Computed values

At the TASK on r2SCAN+rVV10 geometries level, (0001)-oriented wurtzite Al$_{0.67}$Sc$_{0.33}$N between short-circuited titanium-terminated TiN(111) electrodes (8 cation planes thick, ordered alloy with zigzag chains of the rarer cation, rock-salt TiN strained to fit the film, single domain, with Al in place of the metal of the electrode's first plane at its top interface) (remark: not checked against measurements; the electrode is strained by up to 5.6%; an interface reacted; such voltages were far off in lab checks, mostly with the wrong sign) shows a V$_{bi}$ at D = 0 (top electron barrier minus bottom) of 0.01 V.